DFT results

Calculations on single K atom on Se-deficient freestanding monolayer 1T-PtSe₂, with a closest pair of Se atoms removed from the top and bottom surfaces with RPBE on r2SCAN+rVV10 geometries (remark: the same calculation in r2SCAN+rVV10 missed its lab check) yield a binding energy (at its deepest site, against the free atom, positive if bound) of 2.43 eV, an energy relative to the free atom (at the transition state for passing through) of 0.29 eV, an energy relative to an adatom on the pristine sheet (at its deepest site) of -0.99 eV and an energy relative to an adatom on the pristine sheet (at the transition state for passing through) of 1.73 eV.

Calculations on the gas-phase dissociative electron attachment e⁻ + ScOF → ScF + O⁻ with B2GP-PLYP-D3(BJ)//ωB97X-D3(BJ) (remark: not checked against measurements) yield a thermochemical threshold energy at 0 K of 5.39 eV.

Calculations on an O atom (of a hydroxyl; neighbours In at 2.22 Å (which has 5 O), In at 2.27 Å (5 O), In at 2.33 Å (5 O); H at 0.980 Å; 0.98 Å from the defect) at an O vacancy holding two H (charge +2; as one H on metal and a hydroxyl; the missing O was bonded to 2 In, 1 Ga and 1 Zn; nearest metals Ga at 1.9 Å, In at 2.2 Å, In at 2.6 Å, Zn at 2.6 Å and Zn at 3.5 Å) in amorphous InGaZnO4 of low density (4.75 g/cm³) with HSE06 on r2SCAN geometries (remark: such values missed their lab check; a learned potential made the glass) yield a quadrupole coupling C_Q of ¹⁷O of -5.24 MHz and a field-gradient asymmetry η of 0.77.

With r²SCAN, we obtain for IrO₂ (#136) a bulk modulus of 305 GPa.

With r2SCAN+rVV10, we obtain for NO adsorbed on the bare (0001) facet of Ti (coverage 0.84 per nm², reacted: split into N (on Ti) and O (on Ti), 1 N-O bond opened) (remark: this method missed its lab check; the slab's magnetism is unchecked; the slab's magnetism is probably much exaggerated; other products may be lower) a reactive adsorption energy from the gas (negative if exothermic) of -10.09 eV.

With PBE0-D3(BJ), we obtain for gaseous As(NMe2)3 a dipole moment of 0.53 D, a HOMO energy of -5.78 eV, a computed HOMO-LUMO gap of 5.54 eV, a zero-point energy of 648.7 kJ/mol, a standard entropy at 298 K of 493 J/(mol K) and a harmonic wavenumber of the strongest infrared band of 972 cm-1.

Calculations on Al₂NiLu (#63) (r²SCAN meta-GGA geometry, axes labelled b, c, a from longest to shortest) with HSE06 + Boltzmann transport with a constant mean free path (remark: the same calculation in r2SCAN missed its lab check; so anisotropic that a polycrystal's value can lie far from the mean) yield an apparent carrier density from the size of the mean Hall coefficient at 295 K of 2.22 ×10²² cm⁻³ and a Hall mobility at 295 K per nm of mean free path of 1.69 cm²/(V s).

With r2SCAN ΔSCF on r2SCAN+rVV10 geometries, we obtain for a Cl atom (bonded to Al and 2 Ni of the surface) of reacted SiCl4 (split into Cl3Si (on Al and Ni) and Cl (on Al and Ni)) on clean NiAl(110) slab (adsorbed at an areal density of 1.08/nm²) (remark: not checked against measurements; other products may be lower) a core-level Cl 2p3/2 binding-energy shift (relative to Cl bonded to Si in gaseous SiCl4, after adding the adsorbate-free surface's work function) of -3.01 eV, an initial-state part of the Cl 2p3/2 shift (relative to Cl bonded to Si in gaseous SiCl4, after adding the adsorbate-free surface's work function) of 0.29 eV and a final-state (screening) part of the Cl 2p3/2 shift (relative to Cl bonded to Si in gaseous SiCl4, after adding the adsorbate-free surface's work function) of -3.30 eV.